compound, space group, system, method, remark, result
L12 FePt3, Pm-3m, "Sc substituting for Pt, 16.7% Sc", r2SCAN+SOC, not the ground state, density of electronic states g(E) within roughly 0.4 eV on either side of the Fermi level 0.607 states/eV per atom; total spin moment ms of the cell 7.428 μB; largest on-site spin moment 3.237 μB; maximum absolute local orbital moment 0.091 μB
Pt2AuZn6, C2/m, -, HSE06, -, density of electronic states g(E) within roughly 0.2 eV on either side of the Fermi level 0.210 states/eV per atom
Co₅Fe₃, No. 99, "substitutional Ru impurity at the Co site (site 1 of 5), on 1 of 20 sublattice sites", PBEsol, -, energy of substitution 0.5 eV
Si₁₁C, No. 115, "neutral missing Si atom (site 4 of 6), 48-atom simulation cell", GFN1-xTB (tight binding), -, density of electronic states g(E) within roughly 0.4 eV on either side of the Fermi level 0.261 states/eV per atom